Computed values

## CuB4O7 in Cmcm, #63
r²SCAN+U+rVV10 results
calculated density: 4.10 g/cm3
decomposition energy ΔEd (compound minus competing phases): 6 meV/atom